{"formula": "H_i defect near the interface of nitrided SiO₂ on the (112̄0) face of 4H-SiC", "case": "0.2 Å into the 4H-SiC from interface 1, bonded to 1 N at charge +1, bonded to 1 Si at charge -1", "xc": "HISS", "remark": "one site in one model; shallow levels aren't counted", "stable charge state q at EF = EV (4H-SiC) [e]": 1, "equilibrium charge state at EF = EC in 4H-SiC [e]": -1}